First-principles data

* amorphous phase of In-Ga-Zn-O with 1:3:6 cation stoichiometry, O atom (bonded to 1 Ga and 2 Zn; 3.11 Å from the defect) at an O vacancy holding two H (charge +2; as one H on metal and a hydroxyl; the missing O was bonded to 1 Ga and 3 Zn; nearest metals Ga at 1.6 Å, Zn at 2.1 Å, Zn at 2.1 Å, Zn at 2.6 Å and In at 3.4 Å): r²SCAN (remark: such values missed their lab check; a learned potential made the glass; the sign means little, as η is near 1) ¹⁷O C_Q 5.44 MHz, quadrupolar asymmetry parameter η_Q 0.90